PBEsol gives InGa3Al4As8 (C2) (at 1.5 GPa) a harmonic mean of the directional hole effective masses of 0.161 m0. v2-sregTM gives Hf5MoCo4 (P4/mmm) (+4.5% shear strain between [100] and [001]) a net magnetic moment μ of 0.33 μB per atom.